Computed values

We ran HSE on tetragonal Ga₄P₃Sb (space group I4̄2m, #121) (remark: doubtful: it includes the strain energy of another functional's geometry) and found that its ΔHf is -0.41 eV per atom. We ran MACE-MPA-0 (machine-learned potential) on monoclinic VFe₂Pd₄Pt₂ (space group C2/m, #12) and found that its ΔHf is -0.25 eV per atom. We ran HSE on tetragonal Hf₃Zr₂C₂N₃ (space group I4mm, #107) (remark: doubtful: it includes the strain energy of another functional's geometry) and found that its ΔHf is -1.56 eV per atom. We ran r²SCAN on Rb2NaRuF6 (space group Fm-3m) and found that its ΔHf is -2.64 eV per atom. When orthorhombic Pd₂S₃ (space group Pmmn, #59) is calculated with vdW-DF-cx, the ΔHf is -0.39 eV per atom. When Ta3Nb5N8 (space group P3m1) is calculated with GGA-PBEsol, the ΔHf is -1.37 eV per atom. When tetragonal RhCo (space group I4₁/amd, #141) is calculated with PET-OMat-S (machine-learned potential), the ΔHf is 0.06 eV per atom. When Mo3FeS4 (space group P-1) is calculated with r²SCAN, the ΔHf is -0.73 eV per atom. When orthorhombic Y₆PtZn₅ (space group Cmmm, #65) is calculated with r²SCAN, the ΔHf is -0.57 eV per atom. When Y6BiSe5 (space group C2/m) is calculated with DFT-LDA (remark: doubtful: it includes the strain energy of another functional's geometry), the ΔHf is -1.75 eV per atom. We ran HSE06+D3(BJ) on Nb2Se (space group P4/nmm) (remark: doubtful: it includes the strain energy of another functional's geometry) and found that its ΔHf is -0.64 eV per atom. We ran mBEEF on triclinic MoW₃Os₂Te₈ (space group P1, #1) (remark: doubtful: it includes the strain energy of another functional's geometry) and found that its ΔHf is -0.16 eV per atom. When orthorhombic Hf₅Ti₃Zn₂ (space group Amm2, #38) is calculated with GGA-PBEsol, the ΔHf is -0.05 eV per atom. When InScO3 (space group R3m) is calculated with GGA-PBEsol, the ΔHf is -2.58 eV per atom. We ran SevenNet-l3i5 (machine-learned potential) on monoclinic BiSbGe₂O₇ (space group C2, #5) and found that its ΔHf is -1.46 eV per atom. When trigonal NaCuBrI (space group P3m1, #156) is calculated with AM05, the ΔHf is -0.84 eV per atom. When rhombohedral CoNi₃ (space group R3̄m, #166) is calculated with GGA-PBEsol, the ΔHf is -0.01 eV per atom. When scheelite-type BaMoO4 (space group I41/a) is calculated with r²SCAN, the ΔHf is -2.76 eV per atom. In the lab, it shows a formation enthalpy of -1516.3 kJ/mol (tetragonal, 298 K). We ran r2SCAN+D3(BJ) on monoclinic BaBiSbO₄ (space group C2/m, #12) and found that its ΔHf is -1.98 eV per atom. We ran r²SCAN on cubic BaCaZnIn (space group F4̄3m, #216) and found that its ΔHf is -0.34 eV per atom. We ran MACE-MPA-0 (machine-learned potential) on monoclinic Sn₄Se₃STe₄ (space group Cm, #8) (remark: doubtful: it includes the strain energy of another functional's geometry) and found that its ΔHf is -0.20 eV per atom. When monoclinic Ba₃Pb₅Si₄O₁₆ (space group Pm, #6) is calculated with GGA-PBEsol, the ΔHf is -2.37 eV per atom. We ran r²SCAN on orthorhombic BeZnTe₂ (space group Pmc2₁, #26) and found that its ΔHf is -0.50 eV per atom. When monoclinic Rb₃LaCl₆ (space group C2/m, #12) is calculated with r²SCAN, the ΔHf is -2.45 eV per atom.